Relaxed structures from a DFT study of these cases:
- C on O's site with added H near the interface of amorphous SiO2 on amorphous InGaZnO4 (model 2)
- C on O's site near the interface of amorphous SiO2 on amorphous InGaZnO4 (model 2)

They can include metastable forms and reference structures, such as a clean host or a free molecule. Learned potentials proposed many of the starting structures, and made any amorphous part.

A periodic cell (CGa20HIn20O149Si35Zn20, charge -1), relaxed in r2SCAN:
246
Lattice="11 0 0 0 11 0 0 0 26.7144" pbc="T T T"
In 0.049 9.04 0.021
O 7.069 1.517 0.144
In 8.46 5.924 0.144
O 3.536 9.051 0.127
Zn 9.062 1.178 0.232
O 7.286 4.034 0.479
Zn 10.742 3.559 0.572
O 6.694 7.032 0.672
O 6.835 9.635 0.891
O 9.8 10.55 0.966
Ga 2.599 10.515 1.089
Zn 2.659 7.557 1.213
O 9.747 7.775 1.18
Zn 6.093 0.411 1.362
O 3.948 6.232 1.634
Zn 2.359 2.514 1.726
O 4.269 0.066 1.783
O 9.584 2.452 1.805
O 1.484 9.163 1.793
O 1.049 4.05 1.977
O 1.648 0.818 2.141
O 9.069 5.358 2.135
In 8.524 9.223 2.19
Zn 10.608 0.702 2.422
Zn 10.641 6.584 2.407
In 7.886 3.479 2.518
In 5.723 6.66 2.504
O 3.61 3.329 2.846
O 1.472 6.809 2.903
O 6.592 1.869 3.137
In 2.837 5.213 3.118
O 7.465 7.689 3.296
Ga 4.545 10.246 3.435
O 6.678 4.972 3.468
O 8.941 10.799 3.508
Ga 1.694 8.552 3.631
In 10.956 3.592 3.68
O 3.606 8.701 3.666
O 6.345 10.203 3.729
Zn 4.818 2.333 3.923
Ga 8.372 6.043 4.019
O 0.157 1.641 4.188
Zn 1.885 0.784 4.291
Ga 7.357 0.648 4.393
O 9.097 4.104 4.424
O 4.48 6.219 4.367
O 10.056 6.802 4.378
O 3.836 0.6 4.475
O 0.949 9.961 4.59
O 1.556 4.578 4.976
Zn 6.934 8.654 5.034
Zn 10.04 0.154 5.117
Ga 5.783 5.069 5.195
Ga 3.819 7.664 5.436
O 4.592 3.59 5.475
O 1.912 7.714 5.473
O 8.566 1.427 5.579
O 7.142 6.548 5.551
In 0.354 6.284 5.909
Ga 2.811 3.596 6.046
O 5.114 8.964 5.969
O 8.167 9.722 6.117
O 6.113 1.001 6.204
O 2.365 1.813 6.264
In 8.993 3.275 6.435
In 4.281 0.062 6.497
O 6.974 4.231 6.455
Ga 1.009 9.451 6.453
O 0.01 0.132 6.766
O 9.563 5.375 7.022
O 4.271 6.621 6.999
Ga 7.76 5.865 7.229
O 2.68 9.869 7.191
Zn 7.787 0.385 7.273
Zn 6.104 2.683 7.253
Ga 0.876 1.566 7.388
O 10.848 3.084 7.469
Zn 5.662 7.918 7.582
Ga 8.846 8.83 7.586
O 2.934 4.071 7.818
O 1.274 6.104 7.836
C 10.777 8.648 7.791
O 7.56 7.557 8.037
O 8.034 2.206 8.15
Ga 3.108 5.916 8.231
H 10.833 9.63 8.29
Zn 0.011 4.695 8.465
O 4.359 0.614 8.588
Zn 3.295 2.458 8.842
O 8.11 10.066 8.906
O 5.424 3.054 9.011
O 7.28 5.185 8.993
O 1.615 1.366 9.075
Ga 0.532 7.533 9.18
O 5.14 8.697 9.219
In 3.347 9.733 9.156
O 2.417 7.692 9.645
O 4.209 5.774 9.757
O 10.441 6.07 9.751
Ga 8.541 2.42 9.892
Ga 5.689 4.659 9.855
O 9.947 1.259 10.122
Ga 8.668 5.686 10.089
Zn 9.546 10.377 10.213
In 5.264 1.337 10.379
In 6.821 8.876 10.381
Ga 0.638 1.857 10.539
O 10.894 8.964 10.723
O 3.642 2.589 10.818
O 9.03 3.991 10.792
O 0.968 3.65 10.938
O 3.174 10.517 11.047
O 7.249 1.883 11.138
O 8.027 7.05 11.149
Ga 3.665 7.071 11.092
O 5.799 10.583 11.39
Ga 2.688 3.839 11.662
O 6.03 4.722 11.67
O 8.381 9.673 11.719
In 1.383 9.933 11.846
O 5.336 7.814 11.876
Zn 10.541 4.547 11.993
O 0.793 0.976 12.149
O 2.996 5.619 12.19
In 9.637 8.024 12.316
O 2.737 8.199 12.382
Zn 7.083 3.345 12.544
O 10.78 6.317 12.647
In 7.335 0.266 12.656
In 4.291 9.675 12.733
In 6.731 6.37 12.769
Zn 1.418 7.018 13.21
O 2.602 3.378 13.454
O 0.302 8.937 13.547
O 6.16 1.98 13.595
O 8.06 4.689 13.627
O 10.346 3.423 13.723
O 8.88 0.66 13.907
In 0.958 2.045 13.897
O 8.194 7.503 13.88
O 2.399 10.476 13.873
In 3.46 5.084 14.225
O 5.602 10.572 14.15
O 5.277 6.206 14.396
Si 1.133 9.846 14.631
Si 9.165 4.061 14.656
Si 5.576 1.075 14.804
O 0.124 0.065 15.064
O 2.154 6.509 15.101
Si 9.476 10.955 15.192
O 4.097 1.532 15.27
Si 8.161 8.068 15.393
O 8.981 9.44 15.381
O 8.33 3.006 15.56
O 4.029 8.22 15.625
Si 5.303 7.222 15.69
O 1.603 2.493 15.754
O 9.854 5.035 15.785
O 6.584 8.166 15.77
O 1.485 8.959 15.929
O 6.539 1.169 16.122
Si 2.536 7.751 16.096
Si 3.129 2.458 16.151
O 3.874 4.013 16.16
O 9.119 0.712 16.57
Si 7.952 1.822 16.577
O 8.792 7.207 16.588
O 5.144 6.216 16.952
Si 9.392 5.819 17.125
Si 4.666 4.753 17.436
O 3.163 2.019 17.692
O 2.611 7.442 17.667
O 5.921 3.888 17.891
O 8.269 5.011 17.958
O 7.935 2.368 18.097
O 10.563 6.179 18.183
O 0.747 0.817 18.389
Si 7.396 3.806 18.57
O 3.657 4.868 18.666
Si 2.005 1.811 18.788
Si 2.593 7.923 19.212
O 9.859 9.803 19.237
O 1.38 3.221 19.271
O 3.013 9.468 19.428
Si 10.858 0.072 19.541
Si 10.864 6.579 19.732
O 1.127 7.578 19.772
O 2.881 1.107 19.957
O 3.636 7.061 20.075
O 7.379 3.883 20.175
Si 3.815 5.469 20.173
O 9.951 1.171 20.335
O 9.689 7.458 20.439
O 0.153 5.193 20.538
Si 2.567 10.62 20.496
Si 9.288 9.023 20.592
O 0.97 10.504 20.588
Si 1.268 4.016 20.679
O 5.283 5.278 20.741
O 2.682 4.731 21.046
O 7.697 9.089 20.95
Si 6.5 4.472 21.406
O 7.769 0.586 21.83
Si 9.394 0.63 21.769
O 0.986 2.886 21.795
O 9.83 10.021 21.809
O 3.213 10.507 21.939
O 5.849 3.255 22.236
Si 7.245 10.066 22.203
O 7.339 5.485 22.307
O 5.659 9.9 22.319
O 10.029 1.545 22.932
Si 4.396 10.628 23.011
Si 0.452 2.288 23.192
O 8.779 7.49 23.34
O 4.881 1.117 23.388
O 9.658 5.093 23.388
Si 8.28 5.951 23.543
Si 5.318 2.645 23.616
O 7.887 9.84 23.679
O 1.382 1.241 24.022
O 3.97 3.385 24.18
O 0.44 3.504 24.231
O 1.014 6.01 24.236
O 3.822 9.926 24.331
Si 8.887 8.75 24.362
Si 10.806 4.952 24.493
O 6.498 2.852 24.718
O 3.304 7.343 24.789
O 10.352 9.203 24.791
O 7.626 5.723 24.966
Si 2.117 6.389 25.362
O 5.623 8.478 25.399
Si 4.023 8.697 25.353
Si 1.239 1.282 25.656
Si 3.502 3.538 25.722
O 8.174 8.33 25.774
O 2.784 4.971 25.91
O 10.271 4.98 26.039
O 10.822 1.85 26.201
O 2.419 2.37 26.236
O 1.57 10.819 26.248
Si 6.433 2.959 26.345
O 1.339 7.186 26.528
Si 6.749 8.413 26.531
O 4.818 3.201 26.644

A periodic cell (CGa20HIn20O149Si35Zn20, charge -1), relaxed in r2SCAN:
246
Lattice="11 0 0 0 11 0 0 0 26.7144" pbc="T T T"
In 0.061 9.018 0.024
O 7.069 1.491 0.097
In 8.478 5.902 0.149
O 3.536 9.048 0.135
Zn 9.067 1.143 0.199
O 7.303 4.007 0.474
Zn 10.733 3.533 0.604
O 6.706 7.011 0.659
O 6.828 9.61 0.896
O 9.807 10.52 0.949
Ga 2.601 10.514 1.102
Zn 2.669 7.553 1.235
O 9.767 7.734 1.179
Zn 6.093 0.397 1.316
O 3.953 6.215 1.631
Zn 2.355 2.515 1.713
O 4.28 0.064 1.787
O 9.57 2.386 1.772
O 1.488 9.173 1.827
O 1.023 4.017 2.016
O 9.079 5.324 2.132
O 1.645 0.819 2.162
In 8.536 9.184 2.165
Zn 10.594 0.708 2.419
Zn 10.668 6.536 2.417
In 7.925 3.447 2.514
In 5.738 6.618 2.485
O 3.674 3.322 2.751
O 1.498 6.811 2.897
O 6.632 1.828 3.119
In 2.841 5.183 3.119
O 7.471 7.66 3.281
Ga 4.572 10.232 3.431
O 6.704 4.939 3.463
O 8.96 10.762 3.479
Ga 1.709 8.534 3.652
O 3.623 8.695 3.663
Zn 4.843 2.304 3.839
In 0.029 3.587 3.803
O 6.362 10.179 3.76
Ga 8.377 6.009 4
O 0.142 1.588 4.248
Zn 1.897 0.763 4.271
O 4.51 6.184 4.35
Ga 7.405 0.621 4.374
O 9.109 4.048 4.434
O 10.062 6.725 4.364
O 3.853 0.584 4.472
O 0.936 9.95 4.67
O 1.677 4.478 4.896
Zn 6.965 8.624 5.029
Zn 10.048 0.033 5.106
Ga 5.797 5.029 5.181
O 4.639 3.516 5.419
Ga 3.873 7.62 5.415
O 7.157 6.532 5.545
O 1.982 7.707 5.495
O 8.606 1.368 5.6
Ga 2.861 3.515 5.957
O 5.132 8.941 5.976
O 8.231 9.716 6.073
O 6.133 0.993 6.238
O 2.339 1.746 6.238
In 0.04 6.62 6.204
In 8.991 3.252 6.45
In 4.323 0.038 6.491
O 6.955 4.218 6.47
Ga 1.17 9.286 6.458
O 10.955 0.2 6.923
O 4.351 6.559 6.981
O 9.486 5.303 7.122
Ga 7.704 5.856 7.244
O 2.704 9.932 7.236
Zn 7.765 0.372 7.271
Zn 6.097 2.677 7.286
Ga 0.949 1.674 7.447
O 10.86 3.116 7.52
C 10.787 8.409 7.519
Zn 5.674 7.912 7.595
Ga 8.897 8.825 7.562
O 3.005 3.964 7.737
H 10.618 10.66 7.654
O 1.369 6.074 7.984
O 7.587 7.578 8.031
Ga 3.172 5.776 8.145
O 8.029 2.212 8.154
O 4.399 0.652 8.604
Zn 0.046 4.724 8.552
Zn 3.348 2.44 8.859
O 8.173 10.086 8.864
O 7.207 5.251 9.021
O 1.645 1.353 9.115
O 5.451 3.077 9.058
Ga 0.552 7.645 9.165
O 5.173 8.757 9.198
In 3.385 9.809 9.206
O 10.417 6.186 9.748
O 4.144 5.794 9.752
O 2.384 7.929 9.764
Ga 8.537 2.467 9.887
Ga 5.648 4.695 9.896
Ga 8.655 5.756 10.041
O 9.955 1.306 10.089
Zn 9.556 10.428 10.212
In 5.268 1.376 10.437
In 6.836 8.903 10.378
Ga 0.638 1.892 10.551
O 9.042 4.056 10.736
O 10.897 9.021 10.657
O 3.64 2.646 10.828
O 0.952 3.7 10.893
Ga 3.62 7.137 11.085
O 8.009 7.092 11.145
O 3.221 10.605 11.105
O 7.272 1.927 11.16
O 5.831 10.608 11.4
Ga 2.665 3.901 11.643
O 5.988 4.752 11.708
O 8.403 9.712 11.702
In 1.41 9.946 11.816
O 5.316 7.846 11.856
Zn 10.52 4.592 11.98
O 0.778 0.992 12.143
O 2.963 5.676 12.184
In 9.642 8.053 12.289
O 2.745 8.249 12.446
Zn 7.073 3.383 12.563
O 10.778 6.355 12.65
In 7.355 0.296 12.664
In 6.717 6.413 12.763
In 4.302 9.711 12.765
Zn 1.416 7.045 13.225
O 2.583 3.42 13.43
O 0.29 8.997 13.508
O 6.153 2.003 13.59
O 8.073 4.72 13.619
O 10.355 3.449 13.702
O 8.887 0.693 13.916
In 0.968 2.058 13.892
O 8.186 7.544 13.862
O 2.39 10.54 13.883
In 3.461 5.109 14.214
O 5.616 10.598 14.168
O 5.272 6.236 14.394
Si 9.178 4.085 14.645
Si 1.125 9.883 14.613
Si 5.578 1.107 14.809
O 0.12 0.093 15.077
O 2.155 6.522 15.103
Si 9.476 10.979 15.201
O 4.095 1.564 15.262
Si 8.159 8.093 15.382
O 8.98 9.464 15.379
O 8.344 3.027 15.549
O 4.024 8.249 15.623
O 1.605 2.529 15.745
Si 5.297 7.251 15.69
O 9.869 5.054 15.778
O 6.582 8.19 15.766
O 1.467 8.967 15.896
O 6.537 1.214 16.124
Si 3.129 2.486 16.15
Si 2.529 7.774 16.087
O 3.876 4.039 16.157
O 9.111 0.732 16.578
Si 7.957 1.854 16.575
O 8.793 7.223 16.568
O 5.136 6.246 16.952
Si 9.401 5.842 17.114
Si 4.667 4.78 17.432
O 3.164 2.034 17.686
O 2.599 7.474 17.66
O 5.93 3.92 17.878
O 8.278 5.04 17.952
O 7.944 2.403 18.093
O 10.571 6.206 18.172
O 0.754 0.83 18.393
Si 7.401 3.839 18.564
O 3.663 4.884 18.668
Si 2.013 1.825 18.79
Si 2.593 7.943 19.208
O 9.873 9.813 19.237
O 1.39 3.235 19.269
O 3.011 9.487 19.426
Si 10.865 0.086 19.545
Si 10.868 6.591 19.727
O 1.132 7.589 19.777
O 2.894 1.122 19.957
O 3.643 7.081 20.063
O 7.377 3.911 20.168
Si 3.818 5.489 20.173
O 9.949 1.18 20.335
O 9.691 7.468 20.434
O 0.151 5.2 20.527
Si 2.575 10.636 20.5
Si 9.295 9.034 20.59
O 0.978 10.529 20.597
Si 1.271 4.029 20.678
O 5.282 5.302 20.75
O 7.704 9.099 20.947
O 2.679 4.755 21.044
Si 6.498 4.484 21.406
O 7.775 0.592 21.84
Si 9.4 0.637 21.772
O 0.995 2.893 21.79
O 9.838 10.028 21.807
O 3.226 10.514 21.939
O 5.842 3.258 22.218
Si 7.254 10.069 22.207
O 7.345 5.481 22.317
O 5.668 9.897 22.328
O 10.041 1.551 22.932
Si 4.406 10.629 23.017
Si 0.469 2.288 23.189
O 8.789 7.483 23.342
O 4.895 1.118 23.388
O 9.667 5.08 23.4
Si 8.292 5.944 23.549
Si 5.323 2.651 23.605
O 7.902 9.836 23.678
O 1.397 1.233 24.015
O 3.971 3.384 24.169
O 0.468 3.503 24.229
O 1.013 6.012 24.252
O 3.829 9.93 24.338
Si 8.9 8.744 24.363
Si 10.817 4.939 24.505
O 6.511 2.868 24.696
O 3.301 7.347 24.791
O 10.367 9.189 24.792
O 7.638 5.723 24.973
Si 2.123 6.387 25.371
O 5.622 8.468 25.4
Si 4.022 8.698 25.36
Si 1.249 1.275 25.651
Si 3.511 3.533 25.715
O 8.18 8.335 25.775
O 2.795 4.968 25.909
O 10.285 4.953 26.051
O 10.828 1.839 26.185
O 2.426 2.367 26.231
Si 6.447 2.948 26.325
O 1.583 10.818 26.257
O 1.352 7.183 26.543
Si 6.752 8.395 26.525
O 4.833 3.19 26.623

A periodic cell (CGa20HIn20O149Si35Zn20, charge -1), relaxed in r2SCAN:
246
Lattice="11 0 0 0 11 0 0 0 26.7144" pbc="T T T"
In 0.075 9.009 0.011
O 7.084 1.471 0.086
In 8.505 5.88 0.142
O 3.55 9.028 0.117
Zn 9.078 1.124 0.188
O 7.324 3.989 0.468
Zn 10.76 3.509 0.594
O 6.753 7.007 0.658
O 6.864 9.605 0.906
O 9.828 10.511 0.959
Ga 2.624 10.48 1.096
Zn 2.691 7.535 1.203
O 9.796 7.732 1.18
Zn 6.122 0.394 1.348
O 4.019 6.232 1.589
Zn 2.373 2.446 1.702
O 4.303 0.004 1.794
O 9.585 2.371 1.754
O 1.518 9.137 1.83
O 1.067 3.975 2.002
O 9.119 5.308 2.123
O 1.66 0.766 2.164
In 8.571 9.185 2.183
Zn 10.604 0.705 2.419
Zn 10.698 6.518 2.393
In 7.953 3.424 2.508
In 5.796 6.615 2.48
O 3.755 3.274 2.638
O 1.538 6.758 2.844
In 2.913 5.117 2.987
O 6.64 1.791 3.079
O 7.518 7.655 3.286
O 6.752 4.921 3.449
Ga 4.576 10.2 3.451
O 8.985 10.765 3.515
Ga 1.72 8.476 3.639
O 3.621 8.664 3.733
Zn 4.846 2.261 3.812
In 0.078 3.616 3.815
O 6.371 10.149 3.761
Ga 8.415 5.998 3.997
O 0.177 1.602 4.21
Zn 1.881 0.677 4.281
O 4.569 6.167 4.32
Ga 7.386 0.603 4.375
O 9.153 4.066 4.44
O 10.106 6.712 4.365
O 3.846 0.565 4.458
O 1.039 9.815 4.741
O 1.797 4.489 4.824
H 2.008 6.336 5.128
Zn 7 8.618 5.057
Zn 10.007 0.185 5.154
Ga 5.828 5 5.151
O 4.662 3.494 5.359
O 2.045 7.282 5.394
Ga 3.975 7.606 5.405
O 7.189 6.535 5.533
O 8.528 1.453 5.572
Ga 2.904 3.494 5.947
O 5.152 8.959 5.99
O 8.201 9.762 6.106
O 6.085 0.99 6.258
O 2.371 1.737 6.259
In 10.837 6.737 6.308
In 4.248 0.066 6.505
In 8.979 3.298 6.467
O 6.931 4.234 6.485
Ga 0.901 9.641 6.672
O 10.918 0.225 6.861
O 4.373 6.575 6.989
O 9.425 5.33 7.176
O 2.671 9.833 7.213
Zn 7.748 0.413 7.281
Zn 6.083 2.676 7.293
Ga 7.643 5.889 7.269
Ga 0.879 1.651 7.4
O 10.888 3.174 7.447
Zn 5.657 7.961 7.635
C 10.734 8.425 7.608
Ga 8.865 8.916 7.624
O 3.042 3.995 7.706
O 1.355 6.093 8.006
O 7.562 7.62 8.037
Ga 3.161 5.805 8.139
O 8.03 2.242 8.153
O 4.341 0.651 8.608
Zn 0.081 4.712 8.585
Zn 3.3 2.455 8.842
O 8.102 10.133 8.908
O 7.162 5.285 9.036
O 1.601 1.393 9.083
O 5.438 3.07 9.064
Ga 0.542 7.636 9.212
O 5.128 8.75 9.249
In 3.344 9.807 9.204
O 4.119 5.804 9.756
O 10.407 6.171 9.773
O 2.363 7.937 9.79
Ga 8.503 2.48 9.901
Ga 5.613 4.692 9.905
Ga 8.632 5.769 10.04
O 9.922 1.335 10.127
Zn 9.557 10.448 10.187
In 5.213 1.374 10.444
In 6.814 8.923 10.404
Ga 0.618 1.91 10.538
O 10.886 9.04 10.673
O 3.602 2.675 10.809
O 8.996 4.072 10.751
O 0.924 3.731 10.861
O 7.998 7.108 11.149
Ga 3.619 7.157 11.093
O 3.209 10.625 11.103
O 7.229 1.94 11.157
O 5.81 10.625 11.419
Ga 2.634 3.931 11.631
O 5.953 4.763 11.718
O 8.395 9.733 11.708
In 1.4 9.97 11.827
O 5.309 7.857 11.879
Zn 10.497 4.621 11.967
O 0.784 1.021 12.135
O 2.942 5.7 12.185
In 9.627 8.077 12.297
O 2.739 8.272 12.456
Zn 7.052 3.398 12.559
In 7.351 0.319 12.661
O 10.765 6.377 12.654
In 6.709 6.421 12.768
In 4.291 9.729 12.778
Zn 1.405 7.065 13.225
O 2.561 3.442 13.418
O 0.284 9.014 13.519
O 6.15 2.015 13.597
O 8.055 4.733 13.617
O 10.343 3.47 13.691
O 8.886 0.717 13.913
In 0.953 2.079 13.889
O 8.178 7.552 13.869
O 2.381 10.562 13.889
In 3.45 5.123 14.208
O 5.61 10.61 14.181
O 5.265 6.241 14.403
Si 9.167 4.1 14.638
Si 1.12 9.9 14.622
Si 5.573 1.12 14.814
O 0.113 0.109 15.083
O 2.148 6.537 15.102
Si 9.468 10.998 15.198
O 4.087 1.581 15.255
Si 8.156 8.106 15.386
O 8.962 9.486 15.368
O 8.339 3.041 15.544
O 4.022 8.259 15.629
O 1.598 2.546 15.742
Si 5.293 7.256 15.698
O 9.858 5.07 15.77
O 6.582 8.188 15.782
O 1.469 8.985 15.904
O 6.527 1.234 16.133
Si 3.121 2.498 16.145
Si 2.525 7.786 16.088
O 3.865 4.052 16.158
O 9.103 0.746 16.578
Si 7.952 1.871 16.574
O 8.817 7.253 16.57
O 5.126 6.256 16.962
Si 9.4 5.858 17.108
Si 4.661 4.786 17.433
O 3.163 2.037 17.678
O 2.594 7.474 17.66
O 5.926 3.926 17.872
O 8.262 5.068 17.939
O 7.952 2.425 18.09
O 10.575 6.196 18.171
O 0.76 0.826 18.388
Si 7.399 3.859 18.555
O 3.665 4.88 18.677
Si 2.018 1.823 18.785
Si 2.593 7.939 19.209
O 9.886 9.804 19.23
O 1.392 3.231 19.268
O 3.011 9.483 19.427
Si 10.872 0.082 19.54
Si 10.871 6.581 19.724
O 1.135 7.58 19.782
O 2.903 1.119 19.948
O 3.646 7.079 20.064
O 7.38 3.932 20.159
Si 3.818 5.487 20.181
O 9.951 1.173 20.328
O 9.693 7.458 20.428
O 0.151 5.191 20.528
Si 2.582 10.637 20.497
Si 9.303 9.025 20.579
O 0.984 10.534 20.599
Si 1.274 4.022 20.677
O 5.278 5.302 20.771
O 7.712 9.091 20.933
O 2.678 4.753 21.049
Si 6.505 4.486 21.406
O 7.781 0.583 21.834
Si 9.405 0.627 21.765
O 1.001 2.881 21.787
O 9.843 10.018 21.799
O 3.235 10.518 21.936
O 5.863 3.245 22.21
Si 7.262 10.057 22.195
O 7.357 5.476 22.32
O 5.677 9.884 22.312
O 10.049 1.536 22.927
Si 4.421 10.618 23.008
Si 0.479 2.268 23.183
O 8.817 7.473 23.338
O 4.917 1.102 23.39
O 9.686 5.067 23.397
Si 8.314 5.936 23.546
Si 5.346 2.637 23.598
O 7.91 9.821 23.666
O 1.406 1.208 24.005
O 3.99 3.369 24.158
O 0.48 3.479 24.228
O 1.042 5.985 24.235
O 3.85 9.903 24.324
Si 8.92 8.741 24.351
Si 10.839 4.921 24.497
O 6.536 2.858 24.686
O 3.339 7.316 24.784
O 10.385 9.197 24.779
O 7.662 5.718 24.971
Si 4.052 8.675 25.348
Si 2.15 6.363 25.355
O 5.652 8.46 25.409
Si 1.265 1.248 25.64
Si 3.53 3.508 25.705
O 8.211 8.338 25.77
O 2.811 4.942 25.909
O 10.315 4.939 26.046
O 10.848 1.813 26.181
O 2.448 2.336 26.216
Si 6.468 2.93 26.316
O 1.597 10.792 26.253
O 1.371 7.168 26.518
Si 6.789 8.396 26.529
O 4.855 3.17 26.606

A periodic cell (CGa20HIn20O149Si35Zn20, charge -1), relaxed in r2SCAN:
246
Lattice="11 0 0 0 11 0 0 0 26.7144" pbc="T T T"
In 0.062 9.028 0.045
O 7.061 1.496 0.087
O 3.533 9.053 0.135
Zn 9.057 1.149 0.203
In 8.467 5.908 0.151
O 7.29 4.013 0.47
Zn 10.719 3.54 0.61
O 6.702 7.02 0.668
O 6.837 9.62 0.906
O 9.799 10.532 0.965
Ga 2.596 10.516 1.103
Zn 2.669 7.561 1.246
O 9.754 7.747 1.185
Zn 6.089 0.406 1.311
O 3.957 6.219 1.639
Zn 2.337 2.538 1.73
O 4.278 0.071 1.772
O 9.549 2.395 1.769
O 1.492 9.178 1.838
O 1.009 4.04 2.016
O 1.638 0.831 2.141
O 9.074 5.325 2.13
In 8.541 9.204 2.194
Zn 10.59 0.727 2.421
Zn 10.671 6.543 2.396
In 7.913 3.46 2.517
In 5.734 6.638 2.499
O 3.644 3.337 2.792
O 1.496 6.814 2.876
O 6.618 1.837 3.107
In 2.844 5.212 3.142
O 7.472 7.671 3.294
Ga 4.569 10.233 3.413
O 6.707 4.953 3.478
O 8.973 10.781 3.519
O 3.651 8.683 3.644
Ga 1.73 8.526 3.688
Zn 4.839 2.314 3.846
In 0.02 3.646 3.81
O 6.361 10.184 3.752
Ga 8.38 6.021 4.004
Zn 1.889 0.752 4.235
O 0.164 1.646 4.213
O 10.075 6.716 4.346
O 3.846 0.594 4.439
Ga 7.389 0.628 4.366
O 4.525 6.191 4.364
O 9.106 4.086 4.464
O 0.984 9.96 4.659
O 1.664 4.508 4.936
Zn 6.941 8.639 5.035
Zn 10.056 0.186 5.135
Ga 5.799 5.043 5.197
O 4.641 3.522 5.443
O 2.003 7.635 5.447
Ga 3.862 7.622 5.43
O 8.55 1.431 5.586
O 7.182 6.555 5.564
Ga 2.849 3.5 5.961
O 5.105 8.952 5.991
In 0.153 6.667 6.122
O 8.15 9.73 6.114
O 6.092 0.995 6.239
O 2.378 1.729 6.274
In 4.255 0.069 6.466
In 8.981 3.281 6.472
O 6.954 4.246 6.49
Ga 0.962 9.569 6.55
O 10.913 0.141 6.883
O 4.391 6.55 6.992
O 2.662 9.924 7.24
Zn 7.763 0.39 7.252
Zn 6.065 2.686 7.253
O 9.497 5.308 7.26
Ga 7.712 5.885 7.255
Ga 0.884 1.559 7.397
O 10.873 3.078 7.476
C 10.767 8.337 7.47
Zn 5.691 7.941 7.593
Ga 8.916 8.864 7.555
O 2.99 3.972 7.74
Ga 3.221 5.763 8.146
O 1.416 6.095 8.081
O 7.603 7.597 8.082
O 8.012 2.216 8.155
Zn 0.128 4.698 8.431
O 4.393 0.662 8.599
Zn 3.303 2.419 8.829
O 8.172 10.095 8.878
O 5.447 3.074 9.048
O 7.168 5.261 9.028
O 1.615 1.351 9.095
Ga 0.664 7.727 9.065
O 5.159 8.719 9.232
In 3.407 9.835 9.183
O 4.147 5.794 9.779
O 10.464 6.262 9.82
O 2.407 7.989 9.793
Ga 8.511 2.478 9.878
Ga 5.631 4.672 9.911
Ga 8.615 5.748 10.015
Zn 9.61 10.444 10.138
O 9.919 1.338 10.156
In 6.884 8.924 10.315
In 5.246 1.385 10.424
Ga 0.626 1.896 10.525
O 10.927 9.045 10.642
O 9.07 4.082 10.694
O 3.627 2.681 10.801
H 10.773 6.244 10.8
O 0.914 3.703 10.922
O 8.051 7.093 11.14
Ga 3.663 7.155 11.077
O 3.267 10.632 11.104
O 7.252 1.97 11.171
O 5.866 10.619 11.368
Ga 2.637 3.913 11.63
O 5.999 4.757 11.724
O 8.428 9.73 11.686
In 1.452 9.949 11.789
O 5.353 7.846 11.866
O 0.787 0.978 12.112
Zn 10.434 4.403 12.109
O 2.949 5.691 12.188
O 10.843 6.331 12.33
In 9.649 8.109 12.285
O 2.781 8.266 12.442
In 7.378 0.315 12.627
Zn 7.038 3.379 12.605
In 6.74 6.423 12.746
In 4.355 9.706 12.724
Zn 1.444 7.003 13.148
O 2.597 3.404 13.415
O 0.311 8.91 13.502
O 6.152 1.989 13.615
O 8.148 4.665 13.61
O 10.391 3.362 13.784
O 8.855 0.681 13.945
In 1.061 1.955 13.887
O 8.258 7.482 13.86
O 2.341 10.565 13.866
In 3.48 5.079 14.205
O 5.623 10.574 14.159
O 5.299 6.187 14.381
Si 1.111 9.843 14.598
Si 9.192 4.017 14.694
Si 5.584 1.071 14.819
O 0.097 0.04 15.065
O 2.144 6.499 15.057
Si 9.459 10.951 15.211
O 4.102 1.526 15.277
Si 8.18 8.048 15.376
O 8.982 9.428 15.373
O 8.32 2.997 15.593
O 4.035 8.198 15.598
O 1.627 2.491 15.742
Si 5.313 7.208 15.671
O 6.597 8.15 15.718
O 9.881 5.013 15.8
O 1.488 8.944 15.879
O 6.534 1.161 16.143
Si 2.535 7.737 16.059
Si 3.147 2.46 16.164
O 3.891 4.014 16.154
O 9.109 0.693 16.598
Si 7.945 1.806 16.61
O 8.793 7.182 16.574
O 5.165 6.214 16.94
Si 9.403 5.806 17.135
Si 4.682 4.754 17.433
O 2.605 7.439 17.633
O 3.177 2.03 17.704
O 5.934 3.886 17.888
O 8.282 4.995 17.961
O 7.932 2.355 18.126
O 10.568 6.182 18.188
O 0.763 0.825 18.395
Si 7.401 3.801 18.585
O 3.67 4.875 18.659
Si 2.021 1.816 18.805
Si 2.599 7.93 19.179
O 9.873 9.808 19.239
O 1.401 3.228 19.281
O 3.015 9.477 19.387
Si 10.874 0.075 19.547
Si 10.877 6.584 19.737
O 1.14 7.584 19.753
O 2.9 1.104 19.966
O 3.651 7.077 20.039
O 7.382 3.888 20.186
Si 3.832 5.487 20.163
O 9.97 1.177 20.337
O 9.707 7.466 20.444
O 0.172 5.2 20.541
Si 2.586 10.609 20.487
Si 9.305 9.031 20.6
O 0.989 10.499 20.585
Si 1.29 4.026 20.69
O 5.304 5.311 20.723
O 2.702 4.752 21.043
O 7.716 9.096 20.958
Si 6.499 4.487 21.412
O 7.787 0.592 21.833
Si 9.412 0.639 21.774
O 1.014 2.893 21.802
O 9.852 10.031 21.81
O 3.241 10.464 21.921
O 5.815 3.277 22.221
Si 7.267 10.072 22.215
O 7.348 5.486 22.315
O 5.683 9.898 22.338
O 10.047 1.559 22.93
Si 4.407 10.622 23.011
Si 0.474 2.294 23.2
O 8.786 7.492 23.346
O 4.871 1.124 23.358
O 9.668 5.091 23.401
Si 5.3 2.653 23.604
Si 8.291 5.952 23.552
O 7.92 9.85 23.685
O 1.396 1.238 24.025
O 3.949 3.38 24.174
O 0.464 3.512 24.233
O 1.013 6.019 24.255
O 3.832 9.933 24.337
Si 8.905 8.748 24.374
Si 10.815 4.95 24.51
O 6.489 2.867 24.692
O 3.304 7.351 24.792
O 10.371 9.187 24.806
O 7.632 5.726 24.971
Si 2.122 6.396 25.377
O 5.624 8.48 25.409
Si 4.024 8.702 25.363
Si 1.241 1.279 25.662
Si 3.498 3.537 25.724
O 8.177 8.336 25.779
O 2.791 4.975 25.914
O 10.277 4.963 26.053
O 10.818 1.844 26.187
O 2.413 2.376 26.241
Si 6.435 2.953 26.323
O 1.575 10.819 26.257
O 1.351 7.192 26.546
Si 6.753 8.405 26.537
O 4.822 3.193 26.627
